First-principles data

compound; symmetry; theory; result
Cs₂ZnCl₃F₂; Amm2; r²SCAN; "density 3.611 g/cm3; mean NN distance 2.394 Å; a 4.282 Å; cell parameter along the b axis 9.469 Å; c 10.79 Å; mean shortest distance from F to any other atom 2.032 Å"
Au₅Ag; P4/mmm; r²SCAN; "density 17.30 g/cm3; mean NN distance 2.898 Å; a 2.898 Å; c 12.49 Å; average distance from the Ag site to its 12 nearest neighbors 2.905 Å"
Cs₂RbBr₃F₆; C2/m; GGA-PBEsol; "density 3.310 g/cm3; mean NN distance 2.213 Å; a 8.272 Å; cell parameter along the b axis 14.32 Å; c 6.581 Å; β (conventional cell) 114.8 degrees"
MoCu4Al3; P4/mmm; r²SCAN; "density 6.840 g/cm3; mean NN distance 2.555 Å; a 3.965 Å; c 6.655 Å; average distance from the Cu site to its 8 nearest neighbors 2.590 Å"
K₂Au₂Se₃S; Amm2; r²SCAN; "density 5.665 g/cm3; mean NN distance 2.683 Å; a 3.647 Å; cell parameter along the b axis 10.86 Å; c 10.97 Å; average distance from the K site to its 14 nearest neighbors 3.599 Å"
Cs2BaSrBi2; P-4m2; HSE; "density 4.718 g/cm3; mean NN distance 3.616 Å; mean interatomic distance between strontium and its 4 nearest neighbouring atoms 3.479 Å; mean interatomic distance between barium and its 4 nearest neighbouring atoms 3.479 Å"
Na₂Ca₂PAs; P4mm; HSE; "density 2.189 g/cm3; mean NN distance 2.821 Å; a 5.009 Å; c 7.016 Å; average Na-site bond length (first coordination sphere) 2.802 Å"
Mg₃ZnO₂S₂; C2; HSE; "density 3.020 g/cm3; mean NN distance 2.081 Å; a 10.95 Å; cell parameter along the b axis 5.149 Å; c 5.136 Å; β (conventional cell) 117.1 degrees"